Formula; Symmetry; System; Method; Change in total magnetization of the cell upon insertion of one Ag atom [Bohr magnetons]
Mg16SnTe18; P3; interstitial Ag; r2SCAN+rVV10; 0.00